Relaxed structures from a DFT study of one impact of a neutral 25 eV Ar atom on Si(111), with one H on each top Si atom, after 5.2 exchanges per nm² of H for Cl; incident along the normal, on a line that passes 1.16 Å from Cl 2.0 Å above the top and 1.16 Å from Si 0.1 Å below the top

They can include metastable forms, forms that only their symmetry keeps from distorting, and reference structures, such as a clean host or a free molecule. Many lattices were held, and may come from another functional. Learned potentials proposed many of the starting structures, and made any amorphous part.

A slab (6 Cl, 12 H and 72 Si atoms), relaxed in r2SCAN with the first 27 atoms held:
90
Lattice="-5.7655 9.9861 0 -5.7655 -9.9861 0 0 0 27.7" pbc="T T F"
H -5.766 -5.548 2
H -7.687 -2.219 2
H -3.844 -2.219 2
H -9.609 1.11 2
H -5.766 1.11 2
H -1.922 1.11 2
H -7.687 4.438 2
H -3.844 4.438 2
H -5.766 7.767 2
Si -5.766 -5.548 3.496
Si -7.687 -2.219 3.496
Si -3.844 -2.219 3.496
Si -9.609 1.11 3.496
Si -5.766 1.11 3.496
Si -1.922 1.11 3.496
Si -7.687 4.438 3.496
Si -3.844 4.438 3.496
Si -5.766 7.767 3.496
Si -3.844 -6.657 4.28
Si -5.766 -3.329 4.28
Si -1.922 -3.329 4.28
Si -7.687 0 4.28
Si -3.844 0 4.28
Si 0 0 4.28
Si -5.766 3.329 4.28
Si -1.922 3.329 4.28
Si -3.844 6.657 4.28
Si -5.766 -9.984 6.629
Si -3.843 -6.655 6.629
Si -5.766 -3.326 6.629
Si -1.923 -3.327 6.629
Si -7.688 0.002 6.629
Si -3.844 0.002 6.629
Si -5.766 3.331 6.629
Si -1.923 3.331 6.629
Si -3.843 6.659 6.629
Si -5.766 -7.767 7.414
Si -7.688 -4.439 7.413
Si -3.845 -4.439 7.414
Si -9.611 -1.11 7.414
Si -5.766 -1.109 7.413
Si -1.922 -1.11 7.414
Si -7.688 2.218 7.414
Si -3.845 2.218 7.414
Si -5.766 5.548 7.414
Si -5.765 -7.765 9.764
Si -7.688 -4.436 9.765
Si -3.845 -4.437 9.764
Si -9.61 -1.108 9.764
Si -5.765 -1.107 9.765
Si -1.922 -1.107 9.764
Si -7.688 2.222 9.764
Si -3.845 2.221 9.764
Si -5.765 5.55 9.764
Si -5.767 -5.549 10.549
Si -7.688 -2.219 10.549
Si -3.844 -2.22 10.549
Si -9.61 1.109 10.549
Si -5.767 1.109 10.55
Si -1.923 1.11 10.549
Si -7.689 4.439 10.55
Si -3.844 4.438 10.55
Si -5.767 7.766 10.549
Si -5.777 -5.552 12.904
Si -7.688 -2.205 12.904
Si -3.834 -2.223 12.904
Si -9.599 1.106 12.904
Si -5.777 1.106 12.905
Si -1.922 1.123 12.904
Si -3.834 4.435 12.905
Si -7.688 4.452 12.905
Si -5.777 7.763 12.904
Si -3.845 -6.658 13.652
Si -5.767 -3.329 13.652
Si -1.923 -3.329 13.703
Si -7.688 0 13.703
Si -3.845 0 13.652
Si -0.001 0 13.652
Si -5.767 3.328 13.652
Si -1.923 3.329 13.703
Si -3.845 6.657 13.652
H -1.923 -3.328 15.193
H -7.689 0.001 15.193
H -1.923 3.33 15.192
Cl -3.845 -6.656 15.726
Cl -5.766 -3.327 15.726
Cl -3.844 0.002 15.726
Cl -0.001 0.002 15.727
Cl -5.766 3.33 15.726
Cl -3.845 6.659 15.726

A slab after an impact (5 Cl, 12 H and 72 Si atoms, net moment 1 μB), relaxed in r2SCAN with the first 27 atoms held:
89
Lattice="-5.7655 9.9861 0 -5.7655 -9.9861 0 0 0 27.7" pbc="T T F"
H -5.766 -5.548 2
H -7.687 -2.219 2
H -3.844 -2.219 2
H -9.609 1.11 2
H -5.766 1.11 2
H -1.922 1.11 2
H -7.687 4.438 2
H -3.844 4.438 2
H -5.766 7.767 2
Si -5.766 -5.548 3.496
Si -7.687 -2.219 3.496
Si -3.844 -2.219 3.496
Si -9.609 1.11 3.496
Si -5.766 1.11 3.496
Si -1.922 1.11 3.496
Si -7.687 4.438 3.496
Si -3.844 4.438 3.496
Si -5.766 7.767 3.496
Si -3.844 -6.657 4.28
Si -5.766 -3.329 4.28
Si -1.922 -3.329 4.28
Si -7.687 0 4.28
Si -3.844 0 4.28
Si 0 0 4.28
Si -5.766 3.329 4.28
Si -1.922 3.329 4.28
Si -3.844 6.657 4.28
Si -3.847 -6.663 6.632
Si -5.769 -3.337 6.632
Si -1.926 -3.335 6.63
Si -7.689 -0.006 6.632
Si -3.848 -0.008 6.631
Si -0.003 -0.005 6.627
Si -5.77 3.322 6.631
Si -1.928 3.323 6.631
Si -3.849 6.651 6.631
Si -5.772 -7.779 7.415
Si -7.694 -4.448 7.418
Si -3.848 -4.449 7.418
Si -9.615 -1.117 7.413
Si -5.77 -1.121 7.418
Si -1.924 -1.119 7.415
Si -7.693 2.209 7.419
Si -3.85 2.207 7.418
Si -5.772 5.538 7.417
Si -5.776 -7.786 9.769
Si -7.698 -4.451 9.773
Si -3.854 -4.455 9.772
Si -9.621 -1.12 9.767
Si -5.769 -1.128 9.773
Si -1.926 -1.125 9.769
Si -7.696 2.201 9.775
Si -3.852 2.201 9.773
Si -5.772 5.535 9.772
Si -5.779 -5.571 10.554
Si -7.7 -2.232 10.553
Si -3.845 -2.239 10.555
Si -9.624 1.093 10.562
Si -5.772 1.086 10.561
Si -1.931 1.087 10.563
Si -7.697 4.421 10.557
Si -3.853 4.419 10.56
Si -5.77 7.75 10.564
Si -5.792 -5.566 12.913
Si -3.843 -2.252 12.912
Si -7.693 -2.225 12.913
Si -9.618 1.09 12.923
Si -5.786 1.083 12.92
Si -1.934 1.093 12.923
Si -7.699 4.428 12.914
Si -3.843 4.413 12.917
Si -5.781 7.739 12.925
Si -5.777 -3.349 13.613
Si -3.864 -6.669 13.665
Si -7.704 -0.021 13.709
Si -3.856 -0.035 13.665
Si -5.778 3.306 13.668
Si -1.933 3.301 13.707
Si -7.697 6.629 13.714
Si -3.842 6.635 13.666
Si -5.777 9.96 13.676
H -7.71 -0.026 15.2
H -1.934 3.307 15.198
H -7.702 6.622 15.204
Cl -3.889 -6.623 15.74
Cl -9.54 -3.361 15.742
Cl -3.88 -0.089 15.74
Cl -5.795 3.305 15.741
Cl -5.781 9.947 15.749

A slab (6 Cl, 12 H and 72 Si atoms), relaxed in PBEsol with the first 27 atoms held:
90
Lattice="-5.7655 9.9861 0 -5.7655 -9.9861 0 0 0 27.7" pbc="T T F"
H -5.766 -5.548 2
H -7.687 -2.219 2
H -3.844 -2.219 2
H -9.609 1.11 2
H -5.766 1.11 2
H -1.922 1.11 2
H -7.687 4.438 2
H -3.844 4.438 2
H -5.766 7.767 2
Si -5.766 -5.548 3.496
Si -7.687 -2.219 3.496
Si -3.844 -2.219 3.496
Si -9.609 1.11 3.496
Si -5.766 1.11 3.496
Si -1.922 1.11 3.496
Si -7.687 4.438 3.496
Si -3.844 4.438 3.496
Si -5.766 7.767 3.496
Si -3.844 -6.657 4.28
Si -5.766 -3.329 4.28
Si -1.922 -3.329 4.28
Si -7.687 0 4.28
Si -3.844 0 4.28
Si 0 0 4.28
Si -5.766 3.329 4.28
Si -1.922 3.329 4.28
Si -3.844 6.657 4.28
Si -5.766 -9.983 6.629
Si -3.843 -6.655 6.629
Si -9.609 -3.327 6.629
Si -5.766 -3.326 6.629
Si -1.923 -3.327 6.629
Si -7.688 0.002 6.629
Si -3.844 0.002 6.629
Si -5.766 3.331 6.629
Si -1.923 3.331 6.629
Si -5.766 -7.767 7.413
Si -7.688 -4.439 7.413
Si -3.844 -4.439 7.413
Si -9.611 -1.11 7.413
Si -5.766 -1.109 7.413
Si -1.922 -1.111 7.413
Si -7.688 2.218 7.413
Si -3.845 2.218 7.413
Si -5.766 5.548 7.413
Si -5.765 -7.765 9.765
Si -7.688 -4.436 9.765
Si -3.845 -4.437 9.765
Si -9.611 -1.108 9.765
Si -5.765 -1.107 9.765
Si -1.922 -1.107 9.765
Si -7.688 2.222 9.765
Si -3.845 2.221 9.764
Si -5.765 5.55 9.764
Si -5.767 -5.549 10.549
Si -7.688 -2.219 10.55
Si -3.844 -2.22 10.549
Si -9.61 1.109 10.549
Si -5.767 1.108 10.55
Si -1.923 1.109 10.549
Si -7.689 4.438 10.55
Si -3.844 4.438 10.55
Si -5.767 7.766 10.549
Si -5.777 -5.552 12.903
Si -7.688 -2.205 12.903
Si -3.834 -2.222 12.903
Si -9.599 1.106 12.903
Si -5.777 1.106 12.904
Si -1.922 1.124 12.903
Si -3.833 4.435 12.903
Si -7.688 4.452 12.904
Si -5.777 7.763 12.903
Si -3.845 -6.658 13.651
Si -5.767 -3.329 13.651
Si -1.923 -3.329 13.696
Si -7.689 0 13.696
Si -3.844 0 13.651
Si -0.001 0 13.651
Si -5.767 3.328 13.651
Si -1.923 3.328 13.696
Si -3.845 6.657 13.651
H -1.923 -3.328 15.2
H -7.689 0.001 15.2
H -1.923 3.33 15.2
Cl -3.845 -6.657 15.728
Cl -5.766 -3.327 15.728
Cl -3.844 0.001 15.728
Cl -0.001 0.001 15.728
Cl -5.767 3.33 15.728
Cl -3.845 6.659 15.728

A slab after an impact (6 Cl, 12 H and 72 Si atoms), relaxed in PBEsol with the first 27 atoms held:
90
Lattice="-5.7655 9.9861 0 -5.7655 -9.9861 0 0 0 27.7" pbc="T T F"
H -5.766 -5.548 2
H -7.687 -2.219 2
H -3.844 -2.219 2
H -9.609 1.11 2
H -5.766 1.11 2
H -1.922 1.11 2
H -7.687 4.438 2
H -3.844 4.438 2
H -5.766 7.767 2
Si -5.766 -5.548 3.496
Si -7.687 -2.219 3.496
Si -3.844 -2.219 3.496
Si -9.609 1.11 3.496
Si -5.766 1.11 3.496
Si -1.922 1.11 3.496
Si -7.687 4.438 3.496
Si -3.844 4.438 3.496
Si -5.766 7.767 3.496
Si -3.844 -6.657 4.28
Si -5.766 -3.329 4.28
Si -1.922 -3.329 4.28
Si -7.687 0 4.28
Si -3.844 0 4.28
Si 0 0 4.28
Si -5.766 3.329 4.28
Si -1.922 3.329 4.28
Si -3.844 6.657 4.28
Si -5.766 -3.356 6.629
Si -11.524 -0.008 6.621
Si -7.706 -0.015 6.631
Si -3.838 -0.007 6.628
Si -9.606 3.322 6.625
Si -5.772 3.317 6.633
Si -1.919 3.319 6.624
Si -7.681 6.64 6.631
Si -3.851 6.636 6.636
Si -5.761 -7.78 7.407
Si -7.694 -4.462 7.423
Si -3.835 -4.456 7.426
Si -9.626 -1.138 7.43
Si -5.77 -1.129 7.356
Si -1.906 -1.126 7.398
Si -7.697 2.204 7.422
Si -3.842 2.214 7.408
Si -5.771 5.525 7.448
Si -5.772 -1.138 9.683
Si -1.891 -1.136 9.745
Si -5.739 -7.774 9.759
Si -7.691 -4.477 9.777
Si -3.827 -4.456 9.785
Si -9.639 -1.156 9.789
Si -7.717 2.217 9.78
Si -3.839 2.218 9.762
Si -5.773 5.509 9.814
Si -5.772 1.069 10.448
Si -7.674 -2.245 10.492
Si -3.844 -2.204 10.474
Si -1.909 1.088 10.498
Si -5.754 -5.568 10.57
Si -9.617 1.063 10.568
Si -3.845 4.417 10.626
Si -5.786 7.712 10.635
Si -7.69 4.413 10.657
Si -3.588 -2.448 12.807
Si -7.626 -2.258 12.822
Si -5.786 1.048 12.799
Si -5.753 -5.583 12.931
Si -9.602 1.045 12.924
Si -1.89 1.097 12.863
Si -3.829 -0.176 13.048
Si -3.835 4.418 13.006
Si -5.794 7.682 13.017
Si -7.668 4.365 13.051
Si -5.661 -3.318 13.559
Si -7.664 -0.076 13.643
Si -9.517 -3.312 13.698
Si -5.711 3.189 13.732
Si -9.621 3.25 13.71
Si -1.912 3.292 13.704
Si -5.782 9.921 13.668
Si -7.465 6.438 14.139
H -2.699 -3.06 15.148
H -7.59 -0.071 15.143
H -1.877 3.202 15.205
Cl -5.561 -3.2 15.639
Cl -9.055 -3.057 15.714
Cl -0.138 0.019 15.741
Cl -5.506 2.48 15.683
Cl -6.2 5.621 15.719
Cl -9.667 3.203 15.789

A slab (6 Cl, 12 H and 72 Si atoms), relaxed in RPBE with the first 27 atoms held:
90
Lattice="-5.7655 9.9861 0 -5.7655 -9.9861 0 0 0 27.7" pbc="T T F"
H -5.766 -5.548 2
H -7.687 -2.219 2
H -3.844 -2.219 2
H -9.609 1.11 2
H -5.766 1.11 2
H -1.922 1.11 2
H -7.687 4.438 2
H -3.844 4.438 2
H -5.766 7.767 2
Si -5.766 -5.548 3.496
Si -7.687 -2.219 3.496
Si -3.844 -2.219 3.496
Si -9.609 1.11 3.496
Si -5.766 1.11 3.496
Si -1.922 1.11 3.496
Si -7.687 4.438 3.496
Si -3.844 4.438 3.496
Si -5.766 7.767 3.496
Si -3.844 -6.657 4.28
Si -5.766 -3.329 4.28
Si -1.922 -3.329 4.28
Si -7.687 0 4.28
Si -3.844 0 4.28
Si 0 0 4.28
Si -5.766 3.329 4.28
Si -1.922 3.329 4.28
Si -3.844 6.657 4.28
Si -3.843 -6.657 6.655
Si -5.766 -3.328 6.655
Si -1.922 -3.329 6.653
Si -7.687 0.001 6.653
Si -3.844 0.001 6.655
Si 0 0 6.654
Si -5.766 3.33 6.655
Si -1.922 3.329 6.653
Si -3.843 6.657 6.655
Si -5.767 -7.769 7.465
Si -7.689 -4.443 7.467
Si -3.843 -4.441 7.466
Si -9.609 -1.112 7.465
Si -5.767 -1.111 7.466
Si -1.923 -1.114 7.466
Si -7.688 2.216 7.469
Si -3.844 2.217 7.468
Si -5.767 5.547 7.468
Si -5.769 -7.767 9.844
Si -7.69 -4.445 9.846
Si -3.843 -4.439 9.844
Si -9.609 -1.111 9.843
Si -5.769 -1.11 9.844
Si -1.923 -1.115 9.845
Si -7.69 2.212 9.848
Si -3.843 2.218 9.846
Si -5.769 5.548 9.847
Si -5.763 -5.55 10.655
Si -7.689 -2.229 10.654
Si -3.85 -2.222 10.656
Si -9.618 1.106 10.655
Si -5.763 1.106 10.655
Si -1.923 1.101 10.655
Si -7.69 4.429 10.655
Si -3.851 4.436 10.656
Si -5.763 7.765 10.656
Si -5.772 -5.552 13.032
Si -7.689 -2.212 13.031
Si -3.839 -2.222 13.033
Si -9.603 1.105 13.031
Si -5.771 1.105 13.033
Si -1.922 1.119 13.031
Si -7.69 4.445 13.031
Si -3.839 4.436 13.033
Si -5.774 7.764 13.032
Si -5.769 -3.331 13.817
Si -1.924 -3.332 13.828
Si -7.687 -0.003 13.827
Si -3.842 -0.003 13.819
Si -0.002 -0.002 13.815
Si -9.61 3.323 13.819
Si -5.769 3.326 13.818
Si -1.923 3.328 13.828
Si -3.846 6.656 13.819
H -7.692 -0.013 15.325
H -1.923 3.318 15.327
H -7.691 6.648 15.327
Cl -5.776 -3.341 15.914
Cl -3.835 -0.015 15.916
Cl -0.009 -0.012 15.913
Cl -9.611 3.308 15.916
Cl -5.777 3.316 15.916
Cl -3.846 6.651 15.915

A slab after an impact (5 Cl, 11 H and 72 Si atoms), relaxed in RPBE with the first 27 atoms held:
88
Lattice="-5.7655 9.9861 0 -5.7655 -9.9861 0 0 0 27.7" pbc="T T F"
H -5.766 -5.548 2
H -7.687 -2.219 2
H -3.844 -2.219 2
H -9.609 1.11 2
H -5.766 1.11 2
H -1.922 1.11 2
H -7.687 4.438 2
H -3.844 4.438 2
H -5.766 7.767 2
Si -5.766 -5.548 3.496
Si -7.687 -2.219 3.496
Si -3.844 -2.219 3.496
Si -9.609 1.11 3.496
Si -5.766 1.11 3.496
Si -1.922 1.11 3.496
Si -7.687 4.438 3.496
Si -3.844 4.438 3.496
Si -5.766 7.767 3.496
Si -3.844 -6.657 4.28
Si -5.766 -3.329 4.28
Si -1.922 -3.329 4.28
Si -7.687 0 4.28
Si -3.844 0 4.28
Si 0 0 4.28
Si -5.766 3.329 4.28
Si -1.922 3.329 4.28
Si -3.844 6.657 4.28
Si -3.843 -6.653 6.658
Si -5.766 -3.337 6.657
Si -7.696 -0.008 6.659
Si -3.846 -0.008 6.657
Si -5.776 3.324 6.653
Si -1.924 3.325 6.653
Si -3.85 6.647 6.658
Si -7.687 6.65 6.655
Si -5.766 9.981 6.656
Si -5.764 -7.771 7.458
Si -7.691 -4.448 7.468
Si -3.843 -4.436 7.486
Si -9.617 -1.124 7.473
Si -5.77 -1.121 7.463
Si -1.923 -1.122 7.466
Si -7.696 2.209 7.469
Si -3.852 2.213 7.453
Si -5.773 5.535 7.475
Si -5.747 -7.755 9.834
Si -7.694 -4.459 9.846
Si -5.774 -1.138 9.842
Si -1.91 -1.129 9.845
Si -7.728 2.221 9.846
Si -3.858 2.214 9.827
Si -3.835 -4.438 9.876
Si -9.636 -1.137 9.853
Si -5.788 5.53 9.851
Si -5.792 1.09 10.592
Si -1.919 1.104 10.587
Si -5.764 -5.548 10.678
Si -7.705 -2.243 10.652
Si -3.838 -2.202 10.692
Si -9.629 1.078 10.667
Si -7.695 4.422 10.714
Si -3.859 4.423 10.653
Si -5.776 7.732 10.701
Si -7.718 -2.263 13.029
Si -5.843 1.072 12.981
Si -1.896 1.11 12.973
Si -3.855 4.408 13.031
Si -5.774 -5.578 13.065
Si -3.701 -2.395 13.127
Si -9.643 1.074 13.05
Si -7.69 4.507 13.105
Si -5.915 7.65 13.082
Si -3.858 -0.099 13.288
Si -5.771 -3.336 13.816
Si -7.728 -0.057 13.825
Si -9.595 3.303 13.833
Si -5.782 3.287 13.8
Si -1.947 3.302 13.828
Si -3.901 6.634 13.81
Si -5.807 9.894 13.791
Si -7.665 6.579 14.292
H -7.683 -0.032 15.326
H -1.96 3.234 15.328
Cl -5.778 -3.277 15.92
Cl -0.203 -0.005 15.885
Cl -5.692 3.104 15.893
Cl -9.628 3.271 15.933
Cl -3.857 6.611 15.91
